According to r²SCAN, YPO4 (P21/c) has a mass density of 4.48 g/cm³, an energy relative to competing phases of 38 meV per atom and an E_coh per atom of 6.41 eV atom⁻¹. As measured, YPO4 (xenotime, I41/amd) has a density of 4.277 g/cm³ (X-ray density).